BeTa<sub>2</sub> (space group No. 140), partner: MgO(001) | r2SCAN meta-GGA | work of adhesion to MgO(001) (r2SCAN) 1.50 J m⁻² | r2SCAN adhesion-to-cohesion ratio on the (001) surface of MgO 0.24
Al<sub>2</sub>O<sub>3</sub>(01-12) [R-3c] deposited on Ge<sub>2</sub>ON<sub>2</sub>(010) [Cmc2<sub>1</sub>] | r2SCAN+rVV10 with HSE06 band edges | VBO (Al<sub>2</sub>O<sub>3</sub> relative to Ge<sub>2</sub>ON<sub>2</sub>) -0.951 eV | CBO (Al<sub>2</sub>O<sub>3</sub> relative to Ge<sub>2</sub>ON<sub>2</sub>) 2.79 eV
ThNi<sub>2</sub>(0001) [P6/mmm] on CaO(100) [Fm-3m] | r2SCAN+rVV10 (remark: this method failed a lab check: work of separation) | interface separation energy 1.18 J m⁻²
BaTe(100) [Fm-3m] deposited on GeTe(111) [Fm-3m] | r2SCAN+rVV10 with HSE06 band edges | VBO (BaTe relative to GeTe) -1.10 eV | CBO (BaTe relative to GeTe) 0.660 eV
SiGe (Ge fraction 0.375)/SiGe (Ge fraction 0.5625) heterojunction on a (001) Si<sub>0.625</sub>Ge<sub>0.375</sub> substrate | HSE06 + SOC | CBO (Si<sub>0.4375</sub>Ge<sub>0.5625</sub> relative to Si<sub>0.625</sub>Ge<sub>0.375</sub>) 0.119 eV | VBO (Si<sub>0.625</sub>Ge<sub>0.375</sub> relative to Si<sub>0.4375</sub>Ge<sub>0.5625</sub>) -0.193 eV | computed E<sub>g</sub>(Si<sub>0.625</sub>Ge<sub>0.375</sub>) 0.990 eV | computed E<sub>g</sub>(Si<sub>0.4375</sub>Ge<sub>0.5625</sub>) 0.916 eV
GaAsSb (Sb fraction 0.4375)/AlAsSb (Sb fraction 0.0625) heterojunction on a (001) AlAs<sub>0.75</sub>Sb<sub>0.25</sub> substrate | HSE06 + SOC | CBO (AlAs<sub>0.9375</sub>Sb<sub>0.0625</sub> relative to GaAs<sub>0.5625</sub>Sb<sub>0.4375</sub>) 0.0740 eV | VBO (GaAs<sub>0.5625</sub>Sb<sub>0.4375</sub> relative to AlAs<sub>0.9375</sub>Sb<sub>0.0625</sub>) 0.847 eV | computed E<sub>g</sub>(GaAs<sub>0.5625</sub>Sb<sub>0.4375</sub>) 0.796 eV | computed E<sub>g</sub>(AlAs<sub>0.9375</sub>Sb<sub>0.0625</sub>) 1.72 eV
R-3 CaSnO3(01-12) on P63mc GaN(10-10) | r2SCAN+rVV10 | interface separation energy 1.29 J m⁻² | shortest film–substrate distance 1.92 angstrom
Fm-3m NaF(100) on Pnma Sr3SiO(010) | r2SCAN+rVV10 with HSE06 band edges | VBO (NaF relative to Sr<sub>3</sub>SiO) -6.58 eV | CBO (NaF relative to Sr<sub>3</sub>SiO) 1.57 eV
Li on Si(111) | r2SCAN with HSE06 band edges | Schottky barrier height for electrons 0.249 eV | Schottky barrier height for holes 0.870 eV
NiAs/BeTe(110) interface | r2SCAN meta-GGA | interface energy E<sub>int</sub> 1.09 J m⁻²
BaCl<sub>2</sub>(001) [Pnma] deposited on CdS(10-10) [P6<sub>3</sub>mc] | r2SCAN+rVV10 with HSE06 band edges | VBO (BaCl<sub>2</sub> relative to CdS) -1.61 eV | CBO (BaCl<sub>2</sub> relative to CdS) 2.45 eV
RbF(100) [Fm-3m] on ZnAl<sub>2</sub>Se<sub>4</sub>(100) [I-4] | r2SCAN+rVV10 | interface separation energy 0.138 J m⁻² | shortest film–substrate distance 3.57 angstrom | interface dipole barrier -0.135 eV
CuI(100) [F-43m] on RuP<sub>2</sub>(101) [Pnnm] | r2SCAN+rVV10 | interface separation energy 0.919 J m⁻² | shortest film–substrate distance 2.29 angstrom | interface dipole barrier -0.0163 eV
film of Mo(111) [Im-3m] on ZnS(111)B [F-43m], lattice match 3 | r2SCAN+rVV10 with HSE06 band edges (remark: this method failed a lab check: a barrier's change between two metals on one substrate) | Schottky barrier height for electrons 1.42 eV | Schottky barrier height for holes 1.99 eV
NiTaB (space group No. 164) | r2SCAN meta-GGA | enthalpy of formation -0.28 eV atom⁻¹
LaRu<sub>2</sub>(100) [Fd-3m] on ZnS(100) [F-43m], lattice match 2 | r2SCAN+rVV10 (remark: this method failed a lab check: work of separation) | interface separation energy 2.57 J m⁻²
film of CoSn<sub>2</sub>(101) [I4/mcm] on In<sub>6</sub>WO<sub>12</sub>(12-3-1) [R-3] | r2SCAN+rVV10 with HSE06 band edges (remark: this method failed a lab check: a barrier's change between two metals on one substrate) | Schottky barrier height for electrons 0.460 eV | Schottky barrier height for holes 3.26 eV
NaCl(100) [Fm-3m] on CuAlS<sub>2</sub>(110) [I-42d] | r2SCAN+rVV10 | interface separation energy 0.374 J m⁻² | shortest film–substrate distance 2.30 angstrom | interface dipole barrier -2.07 eV
Cu<sub>2</sub>Zr<sub>2</sub>Y<sub>2</sub>O (space group No. 139) | r2SCAN meta-GGA | enthalpy of formation -1.02 eV atom⁻¹
CaGeN<sub>2</sub> (space group No. 122) | r2SCAN meta-GGA | atomic volume 13.2 Å3/atom
Sc2Bi (space group P4/nmm) | r2SCAN+rVV10 (remark: the magnetic order is undecided) | largest atomic magnetic moment 0.36 μB | net magnetization 0.07 T | magnitude of the spin polarisation P at the Fermi energy 12 % | energetic preference for ferromagnetism over the lowest-lying alternative ordering 3 meV per magnetic atom
W<sub>7</sub>V<sub>2</sub>Nb (space group No. 10) | r2SCAN meta-GGA | enthalpy of formation -0.06 eV atom⁻¹
KBr(100) [Fm-3m] deposited on Ge(100) [Fd-3m] | r2SCAN+rVV10 with HSE06 band edges | VBO (KBr relative to Ge) -3.20 eV | CBO (KBr relative to Ge) 1.65 eV
Sr<sub>2</sub>SiB<sub>2</sub>O<sub>7</sub> (space group No. 113) | PBE0 | PBE0 band gap 7.71 eV
Fm-3m TiN(100) on Fm-3m Cs2GeF6(110) | r2SCAN+rVV10 | shortest film–substrate distance 2.24 angstrom | interface dipole barrier 0.677 eV
Nb<sub>3</sub>SiTe<sub>6</sub> (space group No. 62) | r2SCAN+rVV10 (remark: the magnetic order is undecided) | largest atomic magnetic moment 0.17 μB | net magnetization 0.02 T | magnitude of the spin polarisation P at the Fermi energy 8 % | energetic preference for ferromagnetism over the lowest-lying alternative ordering 0.0 meV per magnetic atom
Ca4Au3Pb (space group P4/mmm) | DFT (PBEsol) | net spin moment 0.00 μ_B/atom
HfSi/Si(001) interface | r2SCAN with HSE06 band edges | Schottky barrier height for electrons 0.419 eV | Schottky barrier height for holes 0.700 eV [experiment: HfSi on Si: Schottky barrier for electrons = 0.53 eV (n-type Si)]
I41/amd Mg2NF(001) on Fm-3m LiF(100) | r2SCAN+rVV10 | interface separation energy 1.06 J m⁻² | shortest film–substrate distance 2.02 angstrom | interface dipole barrier 0.0742 eV
Pm-3m YMg(110) on F-43m GaN(110) | r2SCAN+rVV10 | shortest film–substrate distance 2.06 angstrom | interface dipole barrier -0.981 eV
In<sub>0.75</sub>Ga<sub>0.25</sub>As<sub>0.6875</sub>P<sub>0.3125</sub>/In<sub>0.9375</sub>Ga<sub>0.0625</sub>As<sub>0.1875</sub>P<sub>0.8125</sub> heterojunction on a (001) InP substrate | HSE06 + SOC | CBO (In<sub>0.9375</sub>Ga<sub>0.0625</sub>As<sub>0.1875</sub>P<sub>0.8125</sub> relative to In<sub>0.75</sub>Ga<sub>0.25</sub>As<sub>0.6875</sub>P<sub>0.3125</sub>) 0.193 eV | VBO (In<sub>0.75</sub>Ga<sub>0.25</sub>As<sub>0.6875</sub>P<sub>0.3125</sub> relative to In<sub>0.9375</sub>Ga<sub>0.0625</sub>As<sub>0.1875</sub>P<sub>0.8125</sub>) 0.243 eV | computed E<sub>g</sub>(In<sub>0.75</sub>Ga<sub>0.25</sub>As<sub>0.6875</sub>P<sub>0.3125</sub>) 0.756 eV | computed E<sub>g</sub>(In<sub>0.9375</sub>Ga<sub>0.0625</sub>As<sub>0.1875</sub>P<sub>0.8125</sub>) 1.19 eV
MgF<sub>2</sub>(110) [P4<sub>2</sub>/mnm] on XeF<sub>2</sub>(101) [I4/mmm], lattice match 3 | r2SCAN+rVV10 | interface separation energy 0.400 J m⁻² | shortest film–substrate distance 2.06 angstrom | interface dipole barrier 0.974 eV